DFT results

B2 RuAl (Pm-3m) / DFT (PBEsol) / bulk modulus: 219 GPa; vs expt.: bulk modulus 208 GPa
tetragonal V3PdCu3In (P4mm) / PET-MAD-S 1.6 (machine-learned potential) / bulk modulus: 140 GPa
Ni7Al2Sn2 (P-6m2) / PET-OMat-S (machine-learned potential) / bulk modulus: 144 GPa
tetragonal LaIrGe (I41md), keeping the LaAlGe lattice / DFT (PBEsol) / bulk modulus: 99 GPa
trigonal SnSi5C6 (P31m) / PET-OMAD-S+D3(BJ) (machine-learned potential) / bulk modulus: 205 GPa
rhombohedral Hg4MgSeTe4 (R3m) / PET-OMAD-S (machine-learned potential) / bulk modulus: 42 GPa
wurtzite GaN / DFT (PBEsol) / bulk modulus: 193 GPa; vs expt.: bulk modulus 187 GPa (wurtzite, bulk material, high-pressure X-ray diffraction)
cubic Mo3Ag (Pm-3n) / PET-OMat-S (machine-learned potential) / bulk modulus: 209 GPa